Calculated properties

Q: What does r²SCAN-D4//ωB97X-D3(BJ) give for the gas-phase dissociative ionization e⁻ + TMDSO → (CH3)2SiHOSiH(CH2)CH3 + H⁺ + 2 e⁻ (parent molecule: 1,1,3,3-tetramethyldisiloxane) (remark: not checked against measurements)?
A: The reaction threshold energy from thermochemistry at 0 K is 17.72 eV.

Q: What does B2GP-PLYP-D3(BJ)//ωB97X-D3(BJ) give for the H-loss channel forming Fe(CO)⁻ in DEA to gaseous FeH(CO) (remark: not checked against measurements; spin-contaminated)?
A: The reaction threshold energy from thermochemistry at 0 K is 2.42 eV.

Q: What does r²SCAN-D4//ωB97X-D3(BJ) give for the gas-phase dissociative electron attachment e⁻ + HNEtMe → C2H5 + NHMe⁻ (parent molecule: ethylmethylamine) (remark: not checked against measurements)?
A: The reaction threshold energy from thermochemistry at 0 K is 2.80 eV.

Q: What does ωB97M-V//ωB97X-D3(BJ) give for the gas-phase dissociative ionization e⁻ + SnMe2I → SnMe2 + I⁺ + 2 e⁻ (remark: not checked against measurements)?
A: The reaction threshold energy from thermochemistry at 0 K is 12.08 eV.

Q: What does ωB97M-V//ωB97X-D3(BJ) give for the gas-phase ion-pair formation e⁻ + MgCl(SMe) → MgCl⁺ + SMe⁻ + e⁻ (remark: not checked against measurements)?
A: The reaction threshold energy from thermochemistry at 0 K is 9.05 eV.

Q: What does ωB97M-V//ωB97X-D3(BJ) give for the Cl⁻ + SnClBr<sub>2</sub>⁺ ion-pair channel of gas-phase SnCl<sub>2</sub>Br<sub>2</sub> under electron impact (remark: not checked against measurements)?
A: The reaction threshold energy from thermochemistry at 0 K is 8.31 eV.

Task: estimate the PBE0-D3(BJ)//ωB97X-D3(BJ) result for the gas-phase EI fragmentation pathway ZrCl(OH)<sub>2</sub> + e⁻ → [ZrCl(OH)]⁺ + OH + 2e⁻ (remark: not checked against measurements).
Answer: reaction threshold energy from thermochemistry at 0 K 12.23 eV

Task: estimate the B2GP-PLYP-D3(BJ)//ωB97X-D3(BJ) result for the H-loss channel forming PbH<sub>2</sub>⁻ in DEA to gaseous PbH<sub>3</sub> (remark: not checked against measurements).
Answer: reaction threshold energy from thermochemistry at 0 K 0.23 eV

Task: estimate the r²SCAN-D4//ωB97X-D3(BJ) result for the F-loss channel forming SiOF<sub>2</sub>⁻ in DEA to gaseous SiF<sub>3</sub>O (remark: not checked against measurements).
Answer: reaction threshold energy from thermochemistry at 0 K 2.62 eV

Task: estimate the ωB97M-V//ωB97X-D3(BJ) result for the Cl-loss channel forming MoBr⁻ in DEA to gaseous MoClBr (remark: not checked against measurements).
Answer: reaction threshold energy from thermochemistry at 0 K 2.66 eV

Q: What does CCSD(T)//ωB97X-D3(BJ) give for the gas-phase dissociative ionization e⁻ + Ni(CNMe) → Ni + CNMe⁺ + 2 e⁻ (CNMe: methyl isocyanide) (remark: not checked against measurements; some of this molecule's thresholds have a large triples correction)?
A: The reaction threshold energy from thermochemistry at 0 K is 13.25 eV.

Q: What does ωB97M-V//ωB97X-D3(BJ) give for the gas-phase dissociative ionization e⁻ + Ni(OH)(Me-amd) → Ni(Me-amd)⁺ + OH + 2 e⁻ (Me-amd: N,N'-dimethylacetamidinato) (remark: not checked against measurements)?
A: The reaction threshold energy from thermochemistry at 0 K is 10.28 eV.

Task: estimate the r²SCAN-D4//ωB97X-D3(BJ) result for the gas-phase dissociative ionization e⁻ + IrMe(CO)3 → Ir(CO)3⁺ + CH3 + 2 e⁻ (remark: not checked against measurements).
Answer: reaction threshold energy from thermochemistry at 0 K 10.52 eV

Task: estimate the r²SCAN-D4//ωB97X-D3(BJ) result for the reaction C<sub>2</sub>H<sub>5</sub>Cl(g) + e⁻ → CH<sub>2</sub>Cl(g) + CH<sub>3</sub>⁺(g) + 2e⁻ (parent molecule: chloroethane).
Answer: reaction threshold energy from thermochemistry at 0 K 13.55 eV

Q: What does ωB97M-V//ωB97X-D3(BJ) give for dissociative ionization of gaseous RuCl(NH₂) into Ru(NH₂) + Cl⁺ + 2 e⁻ by electron impact (remark: not checked against measurements)?
A: The reaction threshold energy from thermochemistry at 0 K is 17.02 eV.

Task: estimate the B2GP-PLYP-D3(BJ)//ωB97X-D3(BJ) result for the gas-phase dissociative ionization e⁻ + GeMe → Ge + CH3⁺ + 2 e⁻ (remark: not checked against measurements; an atom's spin-orbit lowering may be too small).
Answer: reaction threshold energy from thermochemistry at 0 K 12.34 eV

Task: estimate the r²SCAN-D4//ωB97X-D3(BJ) result for the gas-phase dissociative ionization e⁻ + (SiMe2OMe)2O → CH3OSi(CH3)OSi(CH3)2OCH3⁺ (rearranged) + CH3 + 2 e⁻ (parent molecule: 1,3-dimethoxytetramethyldisiloxane) (remark: not checked against measurements).
Answer: reaction threshold energy from thermochemistry at 0 K 8.62 eV

Task: estimate the r²SCAN-D4//ωB97X-D3(BJ) result for the polar dissociation of an isolated Ni(CO)<sub>2</sub>(OH<sub>2</sub>) molecule to Ni(CO)(OH<sub>2</sub>)⁻ and CO⁺ by electron impact (remark: not checked against measurements).
Answer: reaction threshold energy from thermochemistry at 0 K 15.05 eV

Q: What does PBE0-D3(BJ)//ωB97X-D3(BJ) give for the gas-phase dissociative electron attachment e⁻ + RuH2F → RuHF⁻ + H (remark: not checked against measurements; a species has a lower, rearranged form)?
A: The reaction threshold energy from thermochemistry at 0 K is 0.51 eV.

Q: What does B2GP-PLYP-D3(BJ)//ωB97X-D3(BJ) give for the gas-phase dissociative ionization e⁻ + AlMe(OSiH3) → Al(OSiH3)⁺ + CH3 + 2 e⁻ (remark: not checked against measurements)?
A: The reaction threshold energy from thermochemistry at 0 K is 10.14 eV.

Task: estimate the PBE0-D3(BJ)//ωB97X-D3(BJ) result for dissociative ionization of gas-phase RuHF₂ by electron impact to give RuF₂⁺ + H + 2e⁻ (remark: not checked against measurements).
Answer: reaction threshold energy from thermochemistry at 0 K 12.58 eV

Q: What does B2GP-PLYP-D3(BJ)//ωB97X-D3(BJ) give for the gas-phase dissociative electron attachment e⁻ + Ni(dmamp)2 → Ni(dmamp) + dmamp⁻ (dmamp: 1-dimethylamino-2-methyl-2-propoxo) (remark: not checked against measurements; spin-contaminated; an electronic state is unsure)?
A: The reaction threshold energy from thermochemistry at 0 K is 3.39 eV.

Task: estimate the B2GP-PLYP-D3(BJ)//ωB97X-D3(BJ) result for the gas-phase ion-pair formation e⁻ + InMe2(NiPr2) → InMe(NiPr2)⁺ + CH3⁻ + e⁻ (remark: not checked against measurements).
Answer: reaction threshold energy from thermochemistry at 0 K 8.18 eV

Q: What does r²SCAN-D4//ωB97X-D3(BJ) give for the gas-phase EI fragmentation pathway Ni(CO)(PF<sub>3</sub>) + e⁻ → [Ni(PF<sub>3</sub>)]⁺ + CO + 2e⁻ (remark: not checked against measurements)?
A: The reaction threshold energy from thermochemistry at 0 K is 9.98 eV.